amorphous InGaZnO4, O atom (neighbours Ga at 1.98 Å (which has 5 O), In at 2.08 Å (4 O), In at 2.16 Å (6 O), In at 2.32 Å (7 O); 4.0 Å from the defect) at an O vacancy (charge +2; the missing O was bonded to 1 In, 2 Ga and 1 Zn; nearest metals Ga at 2.2 Å, Ga at 2.2 Å, In at 2.3 Å, Zn at 2.7 Å and In at 3.3 Å) by HSE06 on r²SCAN geometries (remark: such values missed their lab check; a learned potential made the glass; the sign means little, as η is near 1) → ¹⁷O C_Q -1.84 MHz, electric field gradient asymmetry parameter 0.94